When Si on O's site in bixbyite In2O3 [Ia-3] (charge +4, Si relaxed off the site, like an interstitial beside a vacancy) is calculated with r2SCAN, the distance r(Si–O) to the nearest O (counting atoms neighbouring Si or its initial position) is 1.61 Å, the k$_{stretch}$(Si–O) for the O closest to Si among those adjacent to it or to its initial site is 27.6 eV/Å², the silicon–oxygen separation (2nd closest O atom neighbouring Si or its initial position) is 1.62 Å, the Si–O stretching force constant for the 2nd nearest O atom among the neighbors of Si and of its initial site is 25.5 eV/Å², the interatomic distance from Si to its 3rd nearest O among the neighbours of Si and of its original site is 1.64 Å and the radial force constant for the 3rd shortest Si–O contact (counting O atoms neighbouring Si or its unrelaxed site) is 23.5 eV/Å².